compound, space group, system, method, result
Fe4Co3Pd, "I41/amd, no. 141", "(110) surface, d_slab = 8.1 Å", PBEsol, density of electronic states g(E) within roughly 0.2 eV on either side of the Fermi level 0.767 states/eV per atom; spin polarization P close to the Fermi level -61.36 %; largest atomic spin magnetic moment 3.020 μ_B
NbS2H, R3m, "sheet, 1 layer", LDA, cleavage energy Ecl 0.30 J m⁻²